Calculated properties

Ba2Sb2As (space group Immm)
functional: r2SCAN+rVV10
ratio of absorption cross-section to particle volume for a small sphere suspended in water at wavelengths of 400 to 700 nm: 14 μm²/μm³
ratio of absorption cross-section to particle volume for a small sphere suspended in water at wavelengths of 700 to 1350 nm: 3.2 μm²/μm³

Ca2RhPt3Ge4 (space group P-4m2)
functional: r2SCAN
ratio of absorption cross-section to particle volume for a small sphere suspended in water at wavelengths of 400 to 700 nm: 26 μm²/μm³
ratio of absorption cross-section to particle volume for a small sphere suspended in water at wavelengths of 700 to 1350 nm: 5.0 μm²/μm³

Pd8PtIn2 (space group C2/m)
functional: r2SCAN
ratio of absorption cross-section to particle volume for a small sphere suspended in water at wavelengths of 400 to 700 nm: 19 μm²/μm³
ratio of absorption cross-section to particle volume for a small sphere suspended in water at wavelengths of 700 to 1350 nm: 4.2 μm²/μm³

Zn2Ga5Al2 (space group Ima2)
functional: r2SCAN
ratio of absorption cross-section to particle volume for a small sphere suspended in water at wavelengths of 400 to 700 nm: 4.6 μm²/μm³
ratio of absorption cross-section to particle volume for a small sphere suspended in water at wavelengths of 700 to 1350 nm: 1.5 μm²/μm³

BiCuS (space group Pnma)
functional: r2SCAN
ratio of absorption cross-section to particle volume for a small sphere suspended in water at wavelengths of 400 to 700 nm: 12 μm²/μm³
ratio of absorption cross-section to particle volume for a small sphere suspended in water at wavelengths of 700 to 1350 nm: 3.1 μm²/μm³

CoIr (space group C2/m)
functional: r2SCAN
ratio of absorption cross-section to particle volume for a small sphere suspended in water at wavelengths of 400 to 700 nm: 8.5 μm²/μm³
ratio of absorption cross-section to particle volume for a small sphere suspended in water at wavelengths of 700 to 1350 nm: 2.8 μm²/μm³

Hf2Ge (space group P-62m)
functional: r2SCAN
ratio of absorption cross-section to particle volume for a small sphere suspended in water at wavelengths of 400 to 700 nm: 16 μm²/μm³
ratio of absorption cross-section to particle volume for a small sphere suspended in water at wavelengths of 700 to 1350 nm: 3.7 μm²/μm³

Ca3Zn2Al4 (space group C2/m)
functional: r2SCAN
ratio of absorption cross-section to particle volume for a small sphere suspended in water at wavelengths of 400 to 700 nm: 18 μm²/μm³
ratio of absorption cross-section to particle volume for a small sphere suspended in water at wavelengths of 700 to 1350 nm: 3.2 μm²/μm³

La6PdZn5 (space group Cmmm)
functional: r2SCAN
ratio of absorption cross-section to particle volume for a small sphere suspended in water at wavelengths of 400 to 700 nm: 21 μm²/μm³
ratio of absorption cross-section to particle volume for a small sphere suspended in water at wavelengths of 700 to 1350 nm: 5.5 μm²/μm³

CaCePt2As2 (space group P-3m1)
functional: r2SCAN
ratio of absorption cross-section to particle volume for a small sphere suspended in water at wavelengths of 400 to 700 nm: 18 μm²/μm³
ratio of absorption cross-section to particle volume for a small sphere suspended in water at wavelengths of 700 to 1350 nm: 6.6 μm²/μm³

Cu2AuGaSe4 (space group I-42m)
functional: r2SCAN
ratio of absorption cross-section to particle volume for a small sphere suspended in water at wavelengths of 400 to 700 nm: 9.6 μm²/μm³
ratio of absorption cross-section to particle volume for a small sphere suspended in water at wavelengths of 700 to 1350 nm: 29 μm²/μm³

Mg4IrBi (space group C2/c)
functional: r2SCAN
ratio of absorption cross-section to particle volume for a small sphere suspended in water at wavelengths of 400 to 700 nm: 15 μm²/μm³
ratio of absorption cross-section to particle volume for a small sphere suspended in water at wavelengths of 700 to 1350 nm: 5.8 μm²/μm³